{"compound": "CH3C(O)CHCCH2(ads) on RuAl(110) with Al/Ru termination", "method": "detailed balance with unit sticking on r2SCAN+rVV10//rev-vdW-DF2", "remark": "the same calculation in rev-vdW-DF2 missed its lab check on binding energies; the slab's lower magnetic state isn't used", "log10(kd/s⁻¹) for desorption at 200 °C": -19.1, "log10(kd/s⁻¹) for desorption at 300 °C": -12.4, "log10(kd/s⁻¹) for desorption at 400 °C": -7.7}
{"compound": "CH3N(CH3)CHCH2 on the Al-terminated (10-11) surface of Ni2Al3", "method": "detailed balance with unit sticking on optB88-vdW//rev-vdW-DF2", "remark": "the same calculation in rev-vdW-DF2 missed its lab check on binding energies", "log10(kd/s⁻¹) for desorption at 200 °C": -4.8, "log10(kd/s⁻¹) for desorption at 300 °C": -0.6, "log10(kd/s⁻¹) for desorption at 400 °C": 2.3}
{"compound": "Al(CH3CH(CH2)CH3)3 adsorbed on Al/Cu-terminated η2-CuAl(001) (axes b < c < a)", "method": "detailed balance with unit sticking on optB88-vdW//rev-vdW-DF2", "remark": "the same calculation in rev-vdW-DF2 missed its lab check on binding energies; a pose with a barely broken bond is lower; some starts fell apart, so it may be short-lived", "log10(kd/s⁻¹) for desorption at 200 °C": 1.2, "log10(kd/s⁻¹) for desorption at 300 °C": 4.3, "log10(kd/s⁻¹) for desorption at 400 °C": 6.4}
{"compound": "atomic F adsorbed on Al-terminated D023-ZrAl3(110)", "method": "detailed balance with unit sticking on r2SCAN+rVV10//rev-vdW-DF2", "remark": "the same calculation in rev-vdW-DF2 missed its lab check on binding energies", "log10(kd/s⁻¹) for desorption at 200 °C": -45.3, "log10(kd/s⁻¹) for desorption at 300 °C": -34.8, "log10(kd/s⁻¹) for desorption at 400 °C": -27.5}